DFT results

With r2SCAN meta-GGA, we obtain for Zr2Ti4Zn3N3 (space group C2/c) a ħω_p of 2.26 eV, an rms Fermi velocity ⟨v_F²⟩^(1/2) of 2.40 ×10⁵ m/s, a ρ_0 × λ of 25.5 ×10⁻¹⁶ Ω m², an ω_p,min of 1.85 eV, a largest intraband plasma frequency of 2.57 eV and a product of bulk resistivity and mean free path (ρ_0λ) along the optimal axis of 21.2 ×10⁻¹⁶ Ω m². Calculations on LiOsF6 (space group R-3) with r2SCAN shifted to the HSE06 gap yield a long-wavelength refractive index of 1.62, a high-frequency dielectric constant ε_∞ of 2.64, a 589 nm refractive index of 1.65, a zero-frequency electronic birefringence Δn(0) of 0.006, a birefringence (λ = 589 nm) of 0.008 and an Abbe number V_d of 35.